First-principles data

Formula; Space group; System; Theory; Remark; E_surf [J m-2]; observed
TiPtSi2; Pmn21; (100) surface, 4.0 Å film; GGA-PBEsol; -; 1.36; -
In₂NSb; R3m, rhombohedral; (112̄0) face, 7.8 Å slab; PET-OMat-S (machine-learned potential); -; 0.17; -
CoFe; Pm3̄m, cubic; (110) face, 9.9 Å slab; GGA-PBEsol; -; 2.61; -
hcp iridium; P6₃/mmc, hexagonal; (0001) face, 20.0 Å slab; RPBE; doubtful: it includes the strain energy of another functional's geometry; 1.93; -
BAlAsSb; R3m, rhombohedral; (112̄0) face, 5.8 Å slab; PBE+rVV10L; doubtful: it includes the strain energy of another functional's geometry; 0.94; -
hcp silver; -; (101̄0) face, 12.3 Å slab; SevenNet-l3i5 (machine-learned potential); -; 0.70; Ag (Fm-3m): mean surface energy 1.14 J/m² (crystal-vapor)
GeSiO₄; P2₁, monoclinic; (001) face, 14.1 Å slab; GGA-PBEsol; -; 1.58; -
wurtzite aluminum arsenide; -; (101̄0) face, 10.4 Å slab; DFT-LDA; doubtful: it includes the strain energy of another functional's geometry; 0.81; -
Mg₄Se₃Te; Cm, monoclinic; (010) face, 4.3 Å slab; GGA-PBEsol; -; 0.39; -
alpha-cristobalite silica; P4₁2₁2, tetragonal; (001) face, 5.3 Å slab; PBE+D3(BJ); doubtful: it includes the strain energy of another functional's geometry; 2.08; SiO2 (amorphous): mean surface energy 0.26 J/m² (siloxane (Si-O-Si) surface)
BaSiN₂; Cmce, orthorhombic; (001) face, 7.7 Å slab; GGA-PBE; -; 1.25; -
TiRuO4; P-421m; (100) surface, 9.3 Å film; r2SCAN+SOC; doubtful: it includes the strain energy of another functional's geometry; 1.37; -